Simulation summary

DFT-r2SCAN predicts that Sc16SnSi15O56 in R-3m has a magnetization M of 0.00 μB per atom.
DFT-r2SCAN gives LuV17B36 in P6/mmm, hexagonal a magnetization M of 0.00 μB per atom.
r²SCAN+U gives BeNiAl4O8 in P6_3mc, hexagonal a magnetization M of 0.00 μB per atom.
r²SCAN+rVV10 gives K2VSbS5 in Pnma, orthorhombic a magnetization M of 0.00 μB per atom.
DFT-r2SCAN predicts that Zr3NbCu8Si8 in P4/mmm has a magnetization M of 0.00 μB per atom.
DFT-PBEsol predicts that CsLi2Au4 in P4/mmm, tetragonal has a magnetization M of 0.00 μB per atom.
r²SCAN+rVV10 gives InSnNb2S4 in P3m1 a magnetization M of 0.00 μB per atom.
r²SCANh predicts that zinc-blende BN has a magnetization M of 0.00 μB per atom.
DFT-r2SCAN predicts that Zr2CO in I41/amd has a magnetization M of 0.00 μB per atom.
DFT-r2SCAN predicts that TlVO3 in Pnma has a magnetization M of 0.00 μB per atom.
r²SCAN+U predicts that Fe2O(PO4) in C2/c, monoclinic has a magnetization M of 0.00 μB per atom.
r²SCAN+rVV10 gives LiCaSb in Pnma, orthorhombic a magnetization M of 0.00 μB per atom.
DFT-r2SCAN gives Ta49Si15 in P1, triclinic a magnetization M of 0.00 μB per atom.
DFT-r2SCAN gives Pr2Ni2I in P63/mmc (remark: 4f moments left out; the magnetic order is undecided) a magnetization M of 0.10 μB per atom.
DFT-r2SCAN predicts that Zr3HgC2Sb2 in R-3m has a magnetization M of 0.00 μB per atom.
DFT-r2SCAN predicts that CsLi2TaSi4O12 in C2, monoclinic has a magnetization M of 0.00 μB per atom.